Q: What does HSE06 on r²SCAN geometries give for an In atom (bonded to 6 O; 3.22 Å from the defect) at interstitial H (charge -1; as H on metal; nearest metals Ga at 1.7 Å, Zn at 1.8 Å, Zn at 2.6 Å, In at 3.0 Å and Ga at 3.1 Å) in a-InGaZnO4 obtained at a quenching rate of 270 K ps⁻¹ (remark: such values missed their lab check, which had only other elements; a learned potential made the glass; usually not the lowest form at this charge)?
A: The ¹¹⁵In nuclear quadrupole coupling constant (C_Q) is -193 MHz.

Task: estimate the HSE06 on r²SCAN geometries result for an In atom (bonded to 6 O; 3.86 Å from the defect) at an O vacancy (charge +2; the missing O was bonded to 3 In; nearest metals In at 2.4 Å, In at 2.6 Å, In at 2.8 Å, In at 3.8 Å and In at 3.9 Å) in amorphous In2O3 (remark: such values missed their lab check, which had only other elements; a learned potential made the glass).
Answer: ¹¹⁵In nuclear quadrupole coupling constant (C_Q) -199 MHz